Zr3Ba4O10 (I4/mmm) by r²SCAN with the gap of HSE06, with independent particles => max. principal RI (λ = 633 nm) 2.06
double perovskite TaInSr2O6 by r²SCAN with the gap of HSE06, with independent particles => max. principal RI (λ = 633 nm) 2.01
orthorhombic MgSiN2 (Pna21) by r²SCAN with the gap of HSE06, with independent particles => max. principal RI (λ = 633 nm) 2.00
triclinic TaBiO4 by r²SCAN with the gap of HSE06, with independent particles => max. principal RI (λ = 633 nm) 2.38
W2Ti3O12 (Pbcn) by r²SCAN with the gap of HSE06, with independent particles => max. principal RI (λ = 633 nm) 2.12
double perovskite WMgCa2O6 by r²SCAN with the gap of HSE06, with independent particles => max. principal RI (λ = 633 nm) 2.09
cubic perovskite ZrBaO3 by r²SCAN with the gap of HSE06, with independent particles => max. principal RI (λ = 633 nm) 2.07
TaGaSr2O6 (I4/m) by r²SCAN with the gap of HSE06, with independent particles => max. principal RI (λ = 633 nm) 2.03